DFT results

formula  space group  method  number of electrons in occupied 5d states per Yb atom  ytterbium 5d band centre (filled states only, valence band top at zero) [eV]  number of electrons in occupied 4f states per Yb atom  ytterbium 4f band centre (filled states only, valence band top at zero) [eV]  number of electrons in occupied 2p states per C atom  carbon 2p band centre (filled states only, valence band top at zero) [eV]
NaYb(CO3)2  Pmc21  DFT-r2SCAN  1.1  -4.27  13.1  -1.52  1.4  -6.12